DFT results

HfZrTi₂O₈ (space group C222), (001) plane strained biaxially by -0.75% by PBEsol -> longest distance from Ti to its first shell of neighbours 1.976 Å, strain normal to the (001) plane 0.889 %
TiNbCo4Al2 (space group Pmm2), -2% uniaxial strain along [001] by PBEsol -> longest distance from Ti to its first shell of neighbours 2.726 Å, mean transverse strain 0.827 %
HfTi₅Si₆ (space group Pmmm) by r2SCAN -> longest distance from Ti to its first shell of neighbours 2.908 Å
Hf₃TiO₈ (space group Immm), (001) plane strained biaxially by +1.5% by PBEsol -> longest distance from Ti to its first shell of neighbours 2.053 Å, strain normal to the (001) plane -0.520 %
ZrTi2VSi4 (space group Pmmm) by PBEsol -> longest distance from Ti to its first shell of neighbours 2.941 Å
Ti₇IrSi₈ (space group Pm), (001) plane strained biaxially by -1% by PBEsol -> longest distance from Ti to its first shell of neighbours 2.730 Å, strain normal to the (001) plane 1.095 %
Ti₈CN₇ (space group Cmmm) by r2SCAN -> longest distance from Ti to its first shell of neighbours 2.146 Å
titanium orthosilicate (space group Cmmm), (010) plane strained biaxially by +0.5% by PBE -> longest distance from Ti to its first shell of neighbours 2.019 Å, strain normal to the (010) plane -0.090 %